| crystal | functional | refractive index for light polarized perpendicular to the c axis | refractive index for light polarized along the c axis |
|---|---|---|---|
| majindeite (Mo3Mg2O8) | r²SCAN | 2.545 | 1.917 |